formula; space group; system; method; remark; γ_surf [J/m2]
orthorhombic Gd2CoIrB4; Pmn2_1; (112) surface; r2SCAN+rVV10; may be polar; 2.28
tetragonal Y5Ru2Bi; I4/mcm; (001) surface, same orientation, cut at a different position; r2SCAN+rVV10; -; 0.81